Calculated properties

Task: estimate the G0W0@ωB97X-D3(BJ)//ωB97X-D3(BJ) result for gaseous In(tBu)2 (name: bis(tert-butyl)indium) (remark: not checked against measurements).
Answer: ionization energy of occupied level 13, counted from the highest, degenerate levels grouped 17.7 eV, ionization energy of occupied level 14, counted from the highest, degenerate levels grouped 22.1 eV, ionization energy of occupied level 15, counted from the highest, degenerate levels grouped 23.4 eV, ionization energy of occupied level 16, counted from the highest, degenerate levels grouped 23.7 eV and ionization energy of occupied level 17, counted from the highest, degenerate levels grouped 24.9 eV

Task: estimate the G0W0@ωB97X-D3(BJ)//ωB97X-D3(BJ) result for gaseous BCl2(dmae) (name: dichloro(2-dimethylaminoethoxy)borane).
Answer: ionization energy of occupied level 13, counted from the highest, degenerate levels grouped 15.5 eV, ionization energy of occupied level 14, counted from the highest, degenerate levels grouped 16.2 eV, ionization energy of occupied level 15, counted from the highest, degenerate levels grouped 16.5 eV, ionization energy of occupied level 16, counted from the highest, degenerate levels grouped 17.4 eV, ionization energy of occupied level 17, counted from the highest, degenerate levels grouped 17.7 eV and ionization energy of occupied level 18, counted from the highest, degenerate levels grouped 18.6 eV

Q: What does G0W0@ωB97X-D3(BJ)//ωB97X-D3(BJ) give for gaseous MnCp(CO)(PH3) (name: carbonyl(cyclopentadienyl)(phosphine)manganese) (remark: not checked against measurements; a ground state's spin is unsure)?
A: The ionization energy of occupied level 13, counted from the highest, degenerate levels grouped is 13.0 eV, the ionization energy of occupied level 14, counted from the highest, degenerate levels grouped is 13.7 eV, the ionization energy of occupied level 15, counted from the highest, degenerate levels grouped is 14.2 eV, the ionization energy of occupied level 16, counted from the highest, degenerate levels grouped is 14.2 eV, the ionization energy of occupied level 17, counted from the highest, degenerate levels grouped is 14.2 eV and the ionization energy of occupied level 18, counted from the highest, degenerate levels grouped is 14.3 eV.

Task: estimate the G0W0@ωB97X-D3(BJ)//ωB97X-D3(BJ) result for gaseous Ru(cod)(CO)2 (name: dicarbonyl(1,5-cyclooctadiene)ruthenium) (remark: not checked against measurements).
Answer: ionization energy of occupied level 13, counted from the highest, degenerate levels grouped 14.7 eV, ionization energy of occupied level 14, counted from the highest, degenerate levels grouped 14.8 eV, ionization energy of occupied level 15, counted from the highest, degenerate levels grouped 15.0 eV, ionization energy of occupied level 16, counted from the highest, degenerate levels grouped 15.2 eV, ionization energy of occupied level 17, counted from the highest, degenerate levels grouped 15.6 eV and ionization energy of occupied level 18, counted from the highest, degenerate levels grouped 15.7 eV

Q: What does G0W0@ωB97X-D3(BJ)//ωB97X-D3(BJ) give for gaseous Mo(O)Et (name: ethyloxomolybdenum) (remark: not checked against measurements)?
A: The ionization energy of occupied level 13, counted from the highest, degenerate levels grouped is 15.7 eV, the ionization energy of occupied level 14, counted from the highest, degenerate levels grouped is 16.2 eV, the ionization energy of occupied level 15, counted from the highest, degenerate levels grouped is 20.6 eV, the ionization energy of occupied level 16, counted from the highest, degenerate levels grouped is 24.8 eV and the ionization energy of occupied level 17, counted from the highest, degenerate levels grouped is 27.0 eV.

Q: What does G0W0@ωB97X-D3(BJ)//ωB97X-D3(BJ) give for gaseous MoCpF (name: (cyclopentadienyl)fluoromolybdenum) (remark: not checked against measurements)?
A: The ionization energy of occupied level 13, counted from the highest, degenerate levels grouped is 14.5 eV, the ionization energy of occupied level 14, counted from the highest, degenerate levels grouped is 14.8 eV, the ionization energy of occupied level 15, counted from the highest, degenerate levels grouped is 18.1 eV, the ionization energy of occupied level 16, counted from the highest, degenerate levels grouped is 18.5 eV, the ionization energy of occupied level 17, counted from the highest, degenerate levels grouped is 23.1 eV and the ionization energy of occupied level 18, counted from the highest, degenerate levels grouped is 27.4 eV.

Task: estimate the G0W0@ωB97X-D3(BJ)//ωB97X-D3(BJ) result for gaseous ReO(OMe) (name: methoxooxorhenium) (remark: not checked against measurements).
Answer: ionization energy of occupied level 13, counted from the highest, degenerate levels grouped 31.8 eV

Task: estimate the G0W0@ωB97X-D3(BJ)//ωB97X-D3(BJ) result for gaseous TaCl4(NEt2) (name: tetrachloro(diethylamido)tantalum) (remark: not checked against measurements).
Answer: ionization energy of occupied level 13, counted from the highest, degenerate levels grouped 15.2 eV, ionization energy of occupied level 14, counted from the highest, degenerate levels grouped 15.4 eV, ionization energy of occupied level 15, counted from the highest, degenerate levels grouped 17.0 eV, ionization energy of occupied level 16, counted from the highest, degenerate levels grouped 17.5 eV, ionization energy of occupied level 17, counted from the highest, degenerate levels grouped 19.8 eV and ionization energy of occupied level 18, counted from the highest, degenerate levels grouped 21.8 eV

Q: What does G0W0@ωB97X-D3(BJ)//ωB97X-D3(BJ) give for gaseous POCl2 (name: dichlorooxophosphorus) (remark: not checked against measurements)?
A: The ionization energy of occupied level 13, counted from the highest, degenerate levels grouped is 16.0 eV, the ionization energy of occupied level 14, counted from the highest, degenerate levels grouped is 16.3 eV, the ionization energy of occupied level 15, counted from the highest, degenerate levels grouped is 19.1 eV, the ionization energy of occupied level 16, counted from the highest, degenerate levels grouped is 19.7 eV, the ionization energy of occupied level 17, counted from the highest, degenerate levels grouped is 26.3 eV and the ionization energy of occupied level 18, counted from the highest, degenerate levels grouped is 27.2 eV.

Q: What does G0W0@ωB97X-D3(BJ)//ωB97X-D3(BJ) give for gaseous Mo(Me-amd) (name: (N,N'-dimethylacetamidinato)molybdenum) (remark: not checked against measurements)?
A: The ionization energy of occupied level 13, counted from the highest, degenerate levels grouped is 11.8 eV, the ionization energy of occupied level 14, counted from the highest, degenerate levels grouped is 13.5 eV, the ionization energy of occupied level 15, counted from the highest, degenerate levels grouped is 14.0 eV, the ionization energy of occupied level 16, counted from the highest, degenerate levels grouped is 14.3 eV, the ionization energy of occupied level 17, counted from the highest, degenerate levels grouped is 14.7 eV and the ionization energy of occupied level 18, counted from the highest, degenerate levels grouped is 15.6 eV.

Q: What does G0W0@ωB97X-D3(BJ)//ωB97X-D3(BJ) give for gaseous TaCl5(NH3) (name: amminepentachlorotantalum) (remark: not checked against measurements)?
A: The ionization energy of occupied level 13, counted from the highest, degenerate levels grouped is 25.3 eV and the ionization energy of occupied level 14, counted from the highest, degenerate levels grouped is 29.9 eV.

Task: estimate the G0W0@ωB97X-D3(BJ)//ωB97X-D3(BJ) result for gaseous Zr(MeCp)2 (name: bis(methylcyclopentadienyl)zirconium) (remark: not checked against measurements).
Answer: ionization energy of occupied level 13, counted from the highest, degenerate levels grouped 14.4 eV, ionization energy of occupied level 14, counted from the highest, degenerate levels grouped 14.4 eV, ionization energy of occupied level 15, counted from the highest, degenerate levels grouped 16.5 eV, ionization energy of occupied level 16, counted from the highest, degenerate levels grouped 17.4 eV, ionization energy of occupied level 17, counted from the highest, degenerate levels grouped 17.8 eV and ionization energy of occupied level 18, counted from the highest, degenerate levels grouped 21.1 eV

Task: estimate the G0W0@ωB97X-D3(BJ)//ωB97X-D3(BJ) result for gaseous Mo(CO)4(PF3) (name: tetracarbonyl(trifluorophosphine)molybdenum) (remark: not checked against measurements).
Answer: ionization energy of occupied level 13, counted from the highest, degenerate levels grouped 18.5 eV, ionization energy of occupied level 14, counted from the highest, degenerate levels grouped 19.1 eV, ionization energy of occupied level 15, counted from the highest, degenerate levels grouped 19.3 eV, ionization energy of occupied level 16, counted from the highest, degenerate levels grouped 19.3 eV, ionization energy of occupied level 17, counted from the highest, degenerate levels grouped 22.5 eV and ionization energy of occupied level 18, counted from the highest, degenerate levels grouped 33.9 eV

Task: estimate the G0W0@ωB97X-D3(BJ)//ωB97X-D3(BJ) result for gaseous IrCp(vtms)(CO) (name: carbonyl(cyclopentadienyl)(vinyltrimethylsilane)iridium) (remark: not checked against measurements).
Answer: ionization energy of occupied level 13, counted from the highest, degenerate levels grouped 13.9 eV, ionization energy of occupied level 14, counted from the highest, degenerate levels grouped 14.1 eV, ionization energy of occupied level 15, counted from the highest, degenerate levels grouped 14.4 eV, ionization energy of occupied level 16, counted from the highest, degenerate levels grouped 14.5 eV, ionization energy of occupied level 17, counted from the highest, degenerate levels grouped 14.7 eV and ionization energy of occupied level 18, counted from the highest, degenerate levels grouped 14.9 eV

Q: What does G0W0@ωB97X-D3(BJ)//ωB97X-D3(BJ) give for gaseous Ir(hfac)(C2H4)2 (name: bis(ethylene)(hexafluoroacetylacetonato)iridium) (remark: not checked against measurements)?
A: The ionization energy of occupied level 13, counted from the highest, degenerate levels grouped is 14.9 eV, the ionization energy of occupied level 14, counted from the highest, degenerate levels grouped is 14.9 eV, the ionization energy of occupied level 15, counted from the highest, degenerate levels grouped is 15.1 eV, the ionization energy of occupied level 16, counted from the highest, degenerate levels grouped is 15.4 eV, the ionization energy of occupied level 17, counted from the highest, degenerate levels grouped is 15.5 eV and the ionization energy of occupied level 18, counted from the highest, degenerate levels grouped is 15.7 eV.

Task: estimate the G0W0@ωB97X-D3(BJ)//ωB97X-D3(BJ) result for gaseous PhNO2 (name: nitrobenzene).
Answer: ionization energy of occupied level 13, counted from the highest, degenerate levels grouped 18.8 eV and ionization energy of occupied level 14, counted from the highest, degenerate levels grouped 19.7 eV

Q: What does G0W0@ωB97X-D3(BJ)//ωB97X-D3(BJ) give for gaseous RhCp(CO)(thf) (name: carbonyl(cyclopentadienyl)(tetrahydrofuran)rhodium) (remark: not checked against measurements)?
A: The ionization energy of occupied level 13, counted from the highest, degenerate levels grouped is 14.3 eV, the ionization energy of occupied level 14, counted from the highest, degenerate levels grouped is 14.6 eV, the ionization energy of occupied level 15, counted from the highest, degenerate levels grouped is 14.7 eV, the ionization energy of occupied level 16, counted from the highest, degenerate levels grouped is 15.1 eV, the ionization energy of occupied level 17, counted from the highest, degenerate levels grouped is 16.2 eV and the ionization energy of occupied level 18, counted from the highest, degenerate levels grouped is 17.4 eV.

Q: What does G0W0@ωB97X-D3(BJ)//ωB97X-D3(BJ) give for gaseous In(iPr-fmd)2 (name: bis(N,N'-diisopropylformamidinato)indium) (remark: not checked against measurements)?
A: The ionization energy of occupied level 13, counted from the highest, degenerate levels grouped is 13.0 eV, the ionization energy of occupied level 14, counted from the highest, degenerate levels grouped is 13.4 eV, the ionization energy of occupied level 15, counted from the highest, degenerate levels grouped is 13.6 eV, the ionization energy of occupied level 16, counted from the highest, degenerate levels grouped is 14.2 eV, the ionization energy of occupied level 17, counted from the highest, degenerate levels grouped is 14.6 eV and the ionization energy of occupied level 18, counted from the highest, degenerate levels grouped is 15.1 eV.

Q: What does G0W0@ωB97X-D3(BJ)//ωB97X-D3(BJ) give for gaseous IrCp(NCMe) (name: (acetonitrile)(cyclopentadienyl)iridium) (remark: not checked against measurements)?
A: The ionization energy of occupied level 13, counted from the highest, degenerate levels grouped is 15.1 eV, the ionization energy of occupied level 14, counted from the highest, degenerate levels grouped is 16.6 eV, the ionization energy of occupied level 15, counted from the highest, degenerate levels grouped is 18.1 eV, the ionization energy of occupied level 16, counted from the highest, degenerate levels grouped is 18.5 eV, the ionization energy of occupied level 17, counted from the highest, degenerate levels grouped is 23.3 eV and the ionization energy of occupied level 18, counted from the highest, degenerate levels grouped is 27.1 eV.

Q: What does G0W0@ωB97X-D3(BJ)//ωB97X-D3(BJ) give for gaseous AsMe2(NiPr2) (name: (diisopropylamino)dimethylarsine)?
A: The ionization energy of occupied level 13, counted from the highest, degenerate levels grouped is 17.1 eV, the ionization energy of occupied level 14, counted from the highest, degenerate levels grouped is 18.9 eV and the ionization energy of occupied level 15, counted from the highest, degenerate levels grouped is 19.7 eV.

Q: What does G0W0@ωB97X-D3(BJ)//ωB97X-D3(BJ) give for gaseous InCl2(NH3) (name: amminedichloroindium) (remark: not checked against measurements)?
A: The ionization energy of occupied level 13, counted from the highest, degenerate levels grouped is 23.8 eV, the ionization energy of occupied level 14, counted from the highest, degenerate levels grouped is 24.9 eV, the ionization energy of occupied level 15, counted from the highest, degenerate levels grouped is 24.9 eV, the ionization energy of occupied level 16, counted from the highest, degenerate levels grouped is 24.9 eV and the ionization energy of occupied level 17, counted from the highest, degenerate levels grouped is 29.7 eV.

Q: What does G0W0@ωB97X-D3(BJ)//ωB97X-D3(BJ) give for gaseous CoCp(CO) (name: carbonyl(cyclopentadienyl)cobalt) (remark: not checked against measurements)?
A: The ionization energy of occupied level 13, counted from the highest, degenerate levels grouped is 13.1 eV, the ionization energy of occupied level 14, counted from the highest, degenerate levels grouped is 13.4 eV, the ionization energy of occupied level 15, counted from the highest, degenerate levels grouped is 13.6 eV, the ionization energy of occupied level 16, counted from the highest, degenerate levels grouped is 13.8 eV, the ionization energy of occupied level 17, counted from the highest, degenerate levels grouped is 15.6 eV and the ionization energy of occupied level 18, counted from the highest, degenerate levels grouped is 15.7 eV.

Q: What does G0W0@ωB97X-D3(BJ)//ωB97X-D3(BJ) give for gaseous BCl2(OiPr) (name: dichloro(isopropoxy)borane)?
A: The ionization energy of occupied level 13, counted from the highest, degenerate levels grouped is 16.3 eV, the ionization energy of occupied level 14, counted from the highest, degenerate levels grouped is 16.4 eV and the ionization energy of occupied level 15, counted from the highest, degenerate levels grouped is 18.4 eV.